r²SCAN gives MgIrCuSn (F-43m) a plasma frequency of 6.82 eV, a rms Fermi velocity of 8.58 ×10⁵ m/s and a resistivity times mean free path of 9.32 ×10⁻¹⁶ Ω m². r²SCAN predicts that Y3RuGa3 (C2/m) has a mean interband ε2 from 800 to 2500 nm of 33. r2SCAN+rVV10 predicts that Co2AsTe2 (P63/mmc) has a states at the Fermi level per eV per atom of its element (Co 3d) of 0.69, a states at the Fermi level per eV per atom of its element (As 4s) of 0.014, a states at the Fermi level per eV per atom of its element (As 4p) of 0.21, a states at the Fermi level per eV per atom of its element (Te 5s) of 0.022 and a states at the Fermi level per eV per atom of its element (Te 5p) of 0.31. r2SCAN+rVV10 gives Ba2CeMg2Bi4 (C2/m) a plasma frequency of 2.13 eV, a rms Fermi velocity of 6.64 ×10⁵ m/s, a resistivity times mean free path of 76.8 ×10⁻¹⁶ Ω m², a lowest plasma frequency of 0.21 eV, a highest plasma frequency of 3.67 eV and a resistivity times mean free path along best axis of 26.0 ×10⁻¹⁶ Ω m².